First-principles data

Q: What does HSE06 hybrid DFT give for a neutral Sn vacancy (V_Sn) in Ga2SnTi5 (space group Fmmm) (32-atom supercell, referenced to the pure elements) (remark: doubtful: it includes the strain energy of another functional's geometry)?
A: The formation energy is 3.26 eV.

Q: What does CAM-B3LYP give for Zn substituting for Cu in Rb2Cu2TiS4 (space group P42/mcm) (1 in 8)?
A: The calculated gap between filled and empty levels is 2.236 eV, the net spin moment of the cell is 1 μB and the largest spin moment on one atom is 0.440 μB.